Calculated properties

At the r2SCAN+rVV10//rev-vdW-DF2 level, IrO(EtCp) adsorbed on Ir(100) (remark: the same calculation in rev-vdW-DF2 missed its lab check; an adsorbate's ring lies on the surface, and has nearly left its metal) shows a reaction energy to form it from solid iridium and gaseous CH4, H2O and H2 of 6.12 eV.

According to RPBE on rescaled PBEsol geometries, the [011] step on the (100) surface of Ni in #225 (vicinal model: unreconstructed (11 -1 1), single-height steps, terrace width = 13.5 Å) (remark: the same calculation in r2SCAN+rVV10 missed its lab check) has a ledge formation energy per edge repeat unit of 161 meV and a step energy per unit length of 64.0 meV/Å.

At the harmonic transition-state theory on r2SCAN+rVV10//rev-vdW-DF2 level, the reaction Pt(MeCp)(CH3)2* → Pt(MeCp)(CH3)* + CH3* on Si-terminated PtSi(011) (axes b < a < c) (remark: the same calculation in rev-vdW-DF2 missed its lab check on barriers) shows a log10(k_f/s⁻¹) at 200 °C of 6.7, a log10(k_f/s⁻¹) at 300 °C of 7.8, a log10(k_f/s⁻¹) at 400 °C of 8.5 and a log10 of the site-normalized backward rate constant in s⁻¹ at unit coverages, 300 °C of -4.2.

According to harmonic transition-state theory on RPBE//rev-vdW-DF2, the reaction SiH3N(CH3)2* → SiH2N(CH3)2* + H* on Ni-terminated δ-Ni2Si(100) (axes b < a < c) precovered with 2.9 CH2CHCH2 per nm² (surface cell area 1.05 nm²) (remark: the layer rearranges into a higher form than its reference, and a lower one may exist; it may split as it lands; may be too fast, as any rise to the separated fragments isn't counted) has a log10(k_f/s⁻¹) at 200 °C of 12.2, a log10(k_f/s⁻¹) at 300 °C of 12.4 and a log10(k_f/s⁻¹) at 400 °C of 12.5.

According to optB88-vdW//rev-vdW-DF2, the reaction CH3CH2I* → CH3CHI* + H* on Ru(0001) precovered with 1.3 dmbd per nm² (1.59 nm² cell, dmbd: 2,3-dimethylbutadiene) (remark: the same calculation in rev-vdW-DF2 missed its lab check on clean surfaces' barriers; only an estimate, as no saddle converged; the clean surface's cell may differ in width; the clean surface's value is doubtful; further bonds break past the saddle; the top lies below the separated reactants or products) has a TS energy shift, covered minus clean surface, gas-referenced of 0.64 eV.

At the harmonic transition-state theory on rev-vdW-DF2 level, Al–I bond scission in Al(Me-amd)I2* yielding Al(Me-amd)I* + I* on the Al/Ir termination of IrAl(110) (Me-amd: N,N'-dimethylacetamidinate) (remark: this method missed its lab check on barriers; an adsorbate has partly split; the barrier may be too low, as DFT didn't follow the whole path) shows a log10(k_f/s⁻¹) at 200 °C of 12.0, a log10(k_f/s⁻¹) at 300 °C of 12.1 and a log10(k_f/s⁻¹) at 400 °C of 12.2.

At the DFT (r2SCAN) level, an O atom (bonded to 4 In; 2.77 Å from the defect) at an O vacancy holding one H (charge +1; as H on metal; the missing O was bonded to 3 In; nearest metals In at 2.0 Å, In at 2.5 Å, In at 3.2 Å, In at 3.3 Å and Ga at 3.5 Å) in amorphous In-Ga-Zn-O (In:Ga:Zn = 3:2:1) (remark: not checked against measurements; a learned potential made the glass; without the cell's charged background, about 0.2 eV higher per unit of positive charge; with the core hole its sign may differ) shows an initial-state contribution to the O 1s binding energy shift from the average over O atoms in the defect-free film of -0.20 eV and an initial-state O 1s core-level shift (CLS) from the same atom's binding energy in the pristine structure of 0.01 eV.

At the PBEsol ΔSCF on r2SCAN geometries level, the (S_{O} + Li_{Ga}) complex in β-Ga2O3 (charge 0, on the Ga site with 4 O at 1.84 to 1.87 Å and the O site with 3 Ga at 1.84 to 1.94 Å, atom: O with 1 S at 1.73 Å, 1 Li at 1.88 Å and 1 Ga at 1.91 Å, 1.3 Å from the defect) (remark: such values missed their lab check) shows a ΔE_B(O 1s) relative to the same site in the perfect lattice of 0.51 eV and an O 1s binding energy minus its site-averaged value in the defect-free lattice of 0.62 eV.

At the HISS level, a Ga dangling bond (backed by three N) with added F near the interface of SiO2 on GaN(1-100) (0.7 Å into the GaN from interface 2) (remark: one site in one model; the site was built around H, so may be tight; a lower structure may be missing; not checked against measurements) shows a binding energy of F relative to a free F atom (positive if bound), charge state 0 before and after binding of 5.32 eV, a binding energy of F in the p-type limit (E_F at the GaN VBM, free-atom reference, positive if bound) of 1.98 eV, an energy released on binding a free F atom with the Fermi level in the middle of the GaN band gap of 4.01 eV and a F removal energy referenced to the free atom at E_F = E_v + E_g of GaN (positive if bound) of 5.32 eV.

At the rev-vdW-DF2 level, Si2H6* → SiH3SiH2* + H* on Co/Si-terminated CoSi(100) with 3.4 preadsorbed CO per nm² (surface cell area 1.17 nm²) (remark: this method missed its lab check on clean surfaces' barriers; it may split as it lands; no saddle was found on the path; the top lies below the separated reactants or products) shows a forward barrier on the proposed reaction coordinate, measured from the adsorbed reactant of -0.03 eV.

At the PBE0-D3(BJ)/SMD//B3LYP-D4 level, Ga-P bond breaking by HF(aq) in GaP modeled as a Ga(OH)2(H2O)-PH2 cluster (3 extra explicit H2O, [etchant] = 1 M, direct route, no adduct) (remark: this method missed its lab check; includes the metal's uptake of water; the metal may hold too few waters) shows a Gibbs free energy of the reactant complex relative to the separated reactants at 25 °C of -20.3 kJ mol⁻¹, a ΔG‡ of the first step (H transfer) measured from the separated reactants at 25 °C of 28.0 kJ mol⁻¹, a G_INT − ΣG(isolated reactants) at 25 °C for the intact-bond intermediate with nothing new on the metal apart from water of 9.2 kJ mol⁻¹, a Gibbs energy of the second transition state relative to the separated reactants (Ga-F forms, Ga-P breaks and H transfer, 25 °C) of 35.6 kJ/mol and a product-complex free energy at 25 °C, referenced to the free reactants of -27.2 kJ mol⁻¹.

At the ωB97M-V with measured sublimation enthalpies level, the reaction 4 Ti(CH3)Cl3(g) → Ti(s) + 3 TiCl4(g) + 4 CH3(g) (remark: this method missed its lab check) shows a reaction enthalpy at 298 K of 6.68 eV.

At the optB86b-vdW level, an antiparallel bilayer of Bi2SeTe2 in AbCaB CbAcB stacking (site order: bottom to top, uppercase = anion) (remark: not checked against measurements) shows an out-of-plane potential difference (top minus bottom, in vacuum) of 50.5 mV, an interlayer shear mode of rigid layers of 11.3 cm⁻¹, a layer-breathing mode (LBM) frequency for rigid layers of 18.5 cm⁻¹ and an average electrostatic potential at the top-layer atoms relative to the bottom-layer atoms of 49.8 mV.

At the r2SCAN-D4//ωB97X-D3(BJ) level, SiCl4 + SiHCl → SiHCl2SiCl3 (insertion, gas phase) shows a Δ_rH(298 K) of -208.4 kJ mol⁻¹.

According to HSE06 on r2SCAN+rVV10 geometries, cubic rocksalt (B1) Zn0.67Mg0.33O doped with scandium on 12.5% of the cation sites, charge-balanced by vacancies on 6.25% of the cation sites (fully relaxed Zn23Mg16Sc6O48 supercell, one special quasi-random structure) (remark: this method missed its lab check) has a calculated E_g (counting any defect levels) of 3.94 eV.

At the rev-vdW-DF2 level, MoO2Br2 on NH/Mo(110) at a precoverage of 10.7 NH/nm² (surface cell area 1.12 nm²) (remark: the layer rearranges into a higher form than its reference, and a lower one may exist) shows a net Bader charge of the adsorbate of -1.56 e, a change in work function due to adsorption of 1.68 eV and an upper end of the adsorbate's harmonic vibrational spectrum of 760 cm⁻¹.

At the r2SCAN+rVV10 level, the etch reaction GaF3(s) + DME(g) → GaF3(DME)(g) (DME = 1,2-dimethoxyethane) of bulk solid phase of GaF3 in R-3c shows an overall reaction energy per removed atom of 1.33 eV.

According to r2SCAN on r2SCAN+rVV10 geometries, a surface O atom (bonded to 2 Hf, and to Al of the adsorbate; 0.1 Å above the adsorbate-free surface's top heavy atom) beside reacted AlCl3 (split into AlCl2 (on Hf and O) and Cl (on Hf)) on bare monoclinic HfO2(001) (coverage 0.95 per nm²) (remark: the surface is metastable, as it has a lower form; other products may be lower) has an initial-state Bader charge of O (no core hole) of -1.44 e and a Bader atomic charge q(O) in the core-hole final state, hole charge counted of -0.85 e.

At the RPBE//rev-vdW-DF2 level, SiH2Cl2 adsorbed on Ni-precovered (15.6 nm⁻²) Si-terminated NiSi2(111) (surface cell area 1.15 nm²) (remark: the same calculation in rev-vdW-DF2 missed its lab check on clean surfaces; an adsorbed state may be short-lived; it may split as it lands; it binds differently on the clean surface) shows a change in E_ads with respect to the pristine surface (positive = less strongly bound) of -1.04 eV.

According to hybrid DFT (HSE06), C_i near the SiO2/4H-SiC(11-20) interface (2.5 Å deep in a-SiO2 from interface 2, coordination 2 O + 1 Si (q = +2), 2 O + 1 Si (q = -2)) (remark: one site in one model; includes a wider rearrangement of the stack; its rebonding leaves an atom further out short of a bond; this method missed its lab check) has a -1/-2 CTL referenced to the VBM of amorphous SiO2 of 5.28 eV and a (-1/-2) charge transition level below the CBM of amorphous SiO2 of 2.19 eV.

According to a mean-field microkinetic model on rev-vdW-DF2 (worse than guessing on published processes), the thermal HfSi ALD cycle HfCl4/purge/Si2H6/purge on Si-terminated HfSi(210) (axes b < c < a) (doses: 10 Pa for 2 s then 100 Pa for 10 s, with 5 s purges) (remark: this model missed its lab check; no growth of HfSi; that may be false, as this functional puts deposition too far uphill) has a net Hf gain per ALD cycle at a substrate temperature of 400 °C of 0.00 atoms/nm² and a net Si gain per ALD cycle at a substrate temperature of 400 °C of 0.00 atoms/nm².

At the PBEsol ΔSCF on r2SCAN geometries level, the (H_{i} + Sc_{Ga}) complex in GaN (charge +1, atom: Sc with 4 N at 2.04 to 2.15 Å, part of the defect) (remark: such values missed their lab check, which had only other elements) shows a Sc 2p core-level binding energy shift relative to substitutional Sc on the Ga site in charge state 0 of 0.96 eV.

According to r2SCAN-D4//ωB97X-D3(BJ), the reactant complex of the gas-phase oxidative addition NbCp(CO)3 + SiH2Cl2 → Nb(SiH2Cl)CpCl(CO)3 (2S+1 = 1) (remark: not checked against measurements) has a ΔH_298 with respect to the isolated reactants of -102.7 kJ mol⁻¹.

At the LAK on r2SCAN geometries level, an O atom (bonded to 2 Ga and 1 Zn; 3.64 Å from the defect) at an O vacancy with one H 2.3 Å away (charge -1; as H on metal; the missing O was bonded to 2 Ga and 1 Zn; the metals nearest to the vacant site are Ga at 1.6 Å, Ga at 1.8 Å, Zn at 2.5 Å, Zn at 2.9 Å and Zn at 3.3 Å) in amorphous ternary oxide containing gallium and zinc in a mole ratio of 1 to 5 (remark: such values missed their lab check; a learned potential made the glass; metals trap two of the electrons, and in HSE06 such forms are almost never as stable as charge +1) shows an oxygen-17 quadrupolar coupling C_Q of 4.77 MHz.

According to HSE06 ΔSCF on r2SCAN+rVV10 geometries, a C atom (in a molecule with no bond to the surface; bonded to 3 H and O; one of 3 alike) of intact adsorbed SiMe(OMe)3 on OH-terminated α-cristobalite SiO2(101) bearing 4.9 single Si–OH groups per square nanometer (θ = 0.61 nm⁻²) (remark: not checked against measurements) has a core-level C 1s binding-energy shift (relative to C bonded to 3 H and O in gaseous SiMe(OMe)3) of 0.36 eV.

According to LAK on r2SCAN geometries, a Zn atom (bonded to 4 O at 1.92 to 2.02 Å) in amorphous ternary oxide containing gallium and zinc in a mole ratio of 1 to 2 (defect-free, melt-quenched sample 6) (remark: such values missed their lab check; a learned potential made the glass) has a ⁶⁷Zn quadrupolar coupling constant C_Q of 18.0 MHz.

At the r2SCAN molecular dynamics level, the recoil ejection of Cl from the surface of H-terminated Si0.5Ge0.5(100)-(2×1) (one H per dimer atom) after addition of 2.4 HCl per nm² (Cl recoil perpendicular to and away from the surface, outermost site, 1 Cl–Si surface bond, cell area 1.22 nm², 0 K) (remark: not checked against measurements) shows a recoil ejection threshold for Cl leaving as Cl3Si of 4.09 eV.

At the HSE06 on r2SCAN geometries level, the nearest metal to an H on metal at an O vacancy holding two H (charge +2) in amorphous In-Ga-Zn oxide (In:Ga:Zn = 1:3:6) (remark: such values missed their lab check; a learned potential made the glass; some sites aren't minima in HSE06; some sites include a lasting rearrangement of the glass) shows an average magnitude of C_Q(⁷¹Ga) over 6 such Ga sites of 19.4 MHz, a ⁷¹Ga QCC magnitude (C_Q), min. of 6 sites where the metal is Ga of 11.4 MHz, a maximum magnitude of C_Q(⁷¹Ga) over 6 such Ga sites of 27.7 MHz and a 1σ spread in the absolute ⁷¹Ga quadrupole coupling constant C_Q across 6 sites where the atom is Ga of 5.3 MHz.

According to r2SCAN on HSE06 geometries, Li on C's site in C in Fd-3m (charge 0, spin 3/2, about C3v symmetry, nucleus: C with 3 C at 1.48 Å and 1 Li at 1.74 Å, with the most spin) (remark: in a test radical the isotropic part was over 25% off the all-electron value) has a ¹³C Fermi contact term a of 41.1 MHz and a dipolar part of the ¹³C hyperfine interaction, (A∥ − A_iso)/2 of 22.8 MHz.

According to r2SCAN+rVV10, Ga at the Sn site of monolayer SnSe in its puckered, phosphorene-type phase (free-standing) (remark: such values missed their lab check) has a (+1/-1) CTL above the VBM of 0.63 eV, a (+1/-1) CTL below the CBM of 0.76 eV and a (+1/-1) charge transition level relative to the vacuum level of -4.03 eV.

According to hybrid DFT (HSE06), the (V_{Mg} + Na_{Mg}) complex in MgO (charge +1, spin 2, about C2v symmetry, nucleus: O with 6 Mg at 2.06 to 2.14 Å, 5.83 Å from the atom with the most spin, mean of 2 alike) has a ¹⁷O A-tensor eigenvalue of smallest magnitude of 0.97 MHz, an intermediate-magnitude principal value of the ¹⁷O hyperfine tensor of 1.01 MHz, a ¹⁷O HFC principal value A_ii (greatest in magnitude) of -3.53 MHz and a core contribution to the ¹⁷O Fermi contact term of 1.21 MHz.

According to PBEsol + non-self-consistent spin-orbit coupling on rescaled r2SCAN geometries, a self-supporting film (orientation (110), thickness 1.86 nm) of RuSi in #221 (9-atomic-layer-thick film) has an electronic density of states at the Fermi energy, N(E_F) of 0.269 states/(eV atom).